Calculated properties

crystal & symmetry & theory & result \\
\hline
titanium sulfide (TiS) & P$\bar{6}$m2 & r2SCAN & width of the hyperbolic range of photon energy 0.00 eV; chroma C* 1; lightness L* 75; redness a* 0.00; yellowness b* -1; share of sunlight that a flat surface absorbs 50 % \\
zirconium sulfide (Zr$_{23}$S$_{32}$) & P1 & r2SCAN & width of the hyperbolic range of photon energy 0.00 eV; chroma C* 21; lightness L* 68; redness a* 5; yellowness b* 20; least plasma energy over polarisations 0.93 eV \\
Sc$_{2}$OsPb intermetallic & Fm$\bar{3}$m & r2SCAN & width of the hyperbolic range of photon energy 0.00 eV; chroma C* 5; lightness L* 75; redness a* -3; yellowness b* -4; least plasma energy over polarisations 3.87 eV \\
ThCu2Si2 & I4/mmm & r2SCAN & width of the hyperbolic range of photon energy 0.00 eV; chroma C* 2; lightness L* 77; redness a* -1; yellowness b* -2; least plasma energy over polarisations 3.16 eV \\
SmPdZn intermetallic & P$\bar{6}$2m & r2SCAN & width of the hyperbolic range of photon energy 0.00 eV; chroma C* 7; lightness L* 78; redness a* -2; yellowness b* 6; least plasma energy over polarisations 3.25 eV \\
niobium silicide (Nb$_{5}$Si$_{4}$) & P4$_{1}$2$_{1}$2 & r2SCAN & width of the hyperbolic range of photon energy 0.00 eV; chroma C* 4; lightness L* 75; redness a* 1; yellowness b* 4; least plasma energy over polarisations 2.12 eV \\
La3Hg13 & Amm2 & r2SCAN & width of the hyperbolic range of photon energy 0.00 eV; chroma C* 4; lightness L* 80; redness a* 3; yellowness b* 2; least plasma energy over polarisations 3.10 eV \\
calcium uranium platinum germanide (CaUPt$_{2}$Ge$_{2}$) & Imm2 & r2SCAN & width of the hyperbolic range of photon energy 0.00 eV; chroma C* 4; lightness L* 77; redness a* 0.00; yellowness b* 4; share of sunlight that a flat surface absorbs 47 % \\
Nb$_{4}$SiC$_{2}$ & Cmcm & r2SCAN & width of the hyperbolic range of photon energy 0.00 eV; chroma C* 6; lightness L* 80; redness a* 1; yellowness b* 6; least plasma energy over polarisations 2.78 eV \\
palladium telluride (Pd$_{13}$Te$_{2}$) & C2/m & r2SCAN & width of the hyperbolic range of photon energy 0.00 eV; chroma C* 6.3; lightness L* 83; redness a* 1; yellowness b* 6; least plasma energy over polarisations 3.19 eV \\
tungsten boride (W$_{2}$B) & I4/mcm & r2SCAN & width of the hyperbolic range of photon energy 0.00 eV; chroma C* 1; lightness L* 75.4; redness a* 0.00; yellowness b* -1; least plasma energy over polarisations 5.85 eV \\
Nb$_{5}$Mo intermetallic & P4/mmm & r2SCAN+rVV10 & width of the hyperbolic range of photon energy 0.00 eV; chroma C* 2; lightness L* 80.5; redness a* 1; yellowness b* -1; least plasma energy over polarisations 6.88 eV \\
Pd3C & R-3c & r2SCAN & width of the hyperbolic range of photon energy 0.00 eV; chroma C* 2; lightness L* 74; redness a* 2; yellowness b* 0.0; least plasma energy over polarisations 3.64 eV \\
copper iron iridium sulfide (CuFeIrS$_{4}$) & Imma & r2SCAN & width of the hyperbolic range of photon energy 0.00 eV; chroma C* 3; lightness L* 66; redness a* -2; yellowness b* -2; share of sunlight that a flat surface absorbs 61 % \\
YMg12 & I4/mmm & r2SCAN & width of the hyperbolic range of photon energy 0.00 eV; chroma C* 2; lightness L* 92; redness a* 0.00; yellowness b* -2; least plasma energy over polarisations 4.04 eV \\
HgSb2 & P-3m1 & r2SCAN+rVV10 & width of the hyperbolic range of photon energy 0.00 eV; chroma C* 2; lightness L* 90; redness a* 0.00; yellowness b* 2; least plasma energy over polarisations 5.57 eV \\
thorium osmium silicide (ThOs$_{2}$Si$_{2}$) & I4/mmm & r2SCAN & width of the hyperbolic range of photon energy 0.00 eV; chroma C* 3; lightness L* 69; redness a* -2; yellowness b* -1; least plasma energy over polarisations 3.64 eV \\
413 MAX phase Ti$_{4}$AlN$_{3}$ & - & r2SCAN+rVV10 & width of the hyperbolic range of photon energy 0.00 eV; chroma C* 10; lightness L* 84; redness a* -1; yellowness b* 10; least plasma energy over polarisations 1.67 eV \\
MgIr6Al5 & Immm & r2SCAN & width of the hyperbolic range of photon energy 0.00 eV; chroma C* 4; lightness L* 72.6; redness a* 1; yellowness b* 4; ratio of the second-greatest to the greatest of the three principal plasma energies 1 \\
Ta2NbAu2 & I4/mmm & r2SCAN & width of the hyperbolic range of photon energy 0.00 eV; chroma C* 3.3; lightness L* 77; redness a* 0.00; yellowness b* -3; least plasma energy over polarisations 3.34 eV \\
titanium tantalum carbide (TiTa$_{2}$C$_{3}$) & Immm & r2SCAN & width of the hyperbolic range of photon energy 0.00 eV; chroma C* 9; lightness L* 65; redness a* 8; yellowness b* 4.2; least plasma energy over polarisations 6.33 eV \\
Y$_{2}$AuSn intermetallic & Amm2 & r2SCAN & width of the hyperbolic range of photon energy 0.08 eV; chroma C* 10; lightness L* 75.8; redness a* -3; yellowness b* 9; least plasma energy over polarisations 1.91 eV \\
Hf4ZrC4 & I4/m & r2SCAN & width of the hyperbolic range of photon energy 0.00 eV; chroma C* 7; lightness L* 74.2; redness a* -1; yellowness b* 7; least plasma energy over polarisations 3.33 eV \\
LiPt$_{7}$ intermetallic & Fm$\bar{3}$m & r2SCAN & width of the hyperbolic range of photon energy 0.00 eV; chroma C* 6; lightness L* 91; redness a* -1; yellowness b* 6; least plasma energy over polarisations 7.03 eV \\
yttrium zirconium nitride (YZr$_{4}$N$_{4}$) & I4/m & r2SCAN & width of the hyperbolic range of photon energy 0.00 eV; chroma C* 11; lightness L* 83; redness a* -5; yellowness b* 10; least plasma energy over polarisations 3.73 eV \\
Sc$_{4}$Sb$_{3}$Te & P6$_{3}$/mmc & r2SCAN+rVV10 & width of the hyperbolic range of photon energy 0.00 eV; chroma C* 3; lightness L* 70.8; redness a* -3; yellowness b* 2; least plasma energy over polarisations 2.17 eV \\
bismuth rhenium oxide (BiRe$_{2}$O$_{6}$) & C2/c & r2SCAN & width of the hyperbolic range of photon energy 0.25 eV; chroma C* 11; lightness L* 53; redness a* 11; yellowness b* 0.0; least plasma energy over polarisations 0.75 eV \\
hexagonal TaB$_{2}$ & - & r2SCAN & width of the hyperbolic range of photon energy 0.00 eV; chroma C* 1; lightness L* 87; redness a* 0.00; yellowness b* 1; least plasma energy over polarisations 9.15 eV \\
Ni$_{2}$ScB$_{2}$C & I4/mmm & r2SCAN & width of the hyperbolic range of photon energy 0.00 eV; chroma C* 4; lightness L* 76; redness a* 3; yellowness b* 4; least plasma energy over polarisations 4.56 eV \\
Cu2HgSnTe4 & I-42m & r2SCAN+rVV10 & width of the hyperbolic range of photon energy 0.00 eV; chroma C* 2; lightness L* 65; redness a* 1; yellowness b* -2; share of sunlight that a flat surface absorbs 63 % \\
Fe$_{3}$CoAl$_{4}$ intermetallic & P4/mmm & r2SCAN & width of the hyperbolic range of photon energy 0.00 eV; chroma C* 5; lightness L* 77; redness a* 1; yellowness b* 5; least plasma energy over polarisations 2.74 eV \\
filled beta-Mn-type Ni$_{2}$Mo$_{3}$N & - & r2SCAN & width of the hyperbolic range of photon energy 0.00 eV; chroma C* 1; lightness L* 83.7; redness a* 0.00; yellowness b* 1; least plasma energy over polarisations 1.51 eV \\